DFT results

Calculations on Ge2MoF8 [P-1] with hybrid DFT (HSE06) yield a calculated E$_{g}$ (1L) of 2.42 eV. With r2SCAN+rVV10, we obtain for HfSnS4 [P2/m] a calculated E$_{g}$ (1L) of 0.69 eV, a calculated monolayer direct band gap of 1.38 eV and a calculated single-layer band gap including spin-orbit interaction of 0.65 eV. Calculations on GaTe [C2/m] with hybrid DFT (HSE06) yield a calculated E$_{g}$ (1L) of 2.23 eV. Calculations on Si$_{2}$Te$_{2}$I [P$\bar{1}$, No. 2] with hybrid DFT (HSE06) yield a calculated E$_{g}$ (1L) of 2.09 eV.